Calculated properties

bare Nb(110), ordered monolayer of the amine C8H19N (R-NH2 → RNH2*, R = octyl)
functional: r2SCAN+rVV10 on rev-vdW-DF2 geometries
remark: this kind of calculation missed its lab check
coverage Γ of lowest E per molecule (tested at 3.72, 4.34 and 5.21): 3.72 molecules/nm²

surface reaction Al(CH3CH(CH2)CH3)2Cl(ads) → Al(CH3CH(CH2)CH3)2(ads) + Cl(ads) on Ni2Al3(10-11) with Al termination
functional: harmonic transition-state theory on optB88-vdW//rev-vdW-DF2
remark: the same calculation in rev-vdW-DF2 missed its lab check on barriers
log10 of the forward rate coefficient in s⁻¹ at 200 °C: 8.8
log10 of the forward rate coefficient in s⁻¹ at 300 °C: 9.4
log10 of the forward rate coefficient in s⁻¹ at 400 °C: 9.9
base-10 logarithm of the per-site reverse rate constant in s⁻¹ at 300 °C and unit coverages: 8.6
reactive sticking coefficient at 300 °C (log10): 0.0

Al2SbAs (P-4m2), K on Al's site, an ordered alloy, with the pure elements as reservoirs
functional: rev-vdW-DF2 with HSE06 band edges
remark: not converged with the cell's size; not checked against measurements
formation energy (EF = Eg/2): 2.60 eV
preferred defect charge q with the electron chemical potential at mid-gap: -1 e

α-cristobalite SiO2(101) with surface Si-H at 4.9 per square nanometre, O atom (in C5H9O2; bonded to H and C; donating an H bond to O) of reacted acetylacetone (enol) (turned into C5H9O2 (with H from the slab, on Si)), 0.61 nm⁻² coverage
functional: r2SCAN+rVV10
remark: other products may be lower
oxygen–hydrogen bond length: 0.97 angstrom
oxygen–carbon bond length: 1.36 angstrom
r(H···O) as hydrogen-bond donor: 1.87 angstrom
height h above the top non-H atom of the adsorbate-free slab: 2.7 angstrom

HBr adsorbed on (2×2)-reconstructed GaAs(100) ending in As-S pairs, intact molecule, surface coverage 0.78 nm^-2
functional: r2SCAN+rVV10
remark: not checked against measurements
adsorption energy, negative when adsorption is favourable: -0.41 eV

amorphous 3:2:1 indium-gallium-zinc oxide, In atom (with a share of the trapped electrons; neighbours O at 2.15, 2.23, 2.23 and 2.33 Å; nearest metal Zn at 2.97 Å; 1.74 Å from the defect) at an O vacancy (charge 0; the missing O was bonded to 1 In, 1 Ga and 2 Zn; nearest metals In at 1.7 Å, Zn at 1.9 Å, Zn at 2.2 Å, Ga at 2.6 Å and In at 3.6 Å)
functional: r2SCAN
remark: not checked against measurements; a learned potential made the glass; includes a lasting rearrangement of the glass; with the core hole its sign may differ
In 1s XPS binding energy shift (initial-state approximation) referenced to the mean of all In sites in the defect-free film: 0.35 eV
In 1s BE shift (initial state only, same atom, defective minus pristine): 0.08 eV

Co atom at the coherent Ir/Ru interface with Ir(111) ∥ Ru(0001), preferred site, one solute per 0.77 nm², interface cell of 1:1 surface cells, relative rotation 0°, strain applied to Ru 0.5% and 0.5%
functional: r2SCAN
remark: an idealized interface, with no sites tried inside the Ru
nearest Ir neighbour distance from the Co solute: 2.69 angstrom
Bader charge of solute Co: 0.60 e
magnetic moment of the Co solute (Hirshfeld): 1.96 μB
atomic volume of the Co solute (Voronoi): 14.0 Å³

B3-type AlN with cation-site occupancies of 12.5% Li and 12.5% Ta, unstressed, disorder represented by a single Al36Li6Ta6N48 quasirandom cell
functional: r2SCAN+rVV10
effective coordination number of nitrogen: 3.8
mean bond length around N: 1.911 angstrom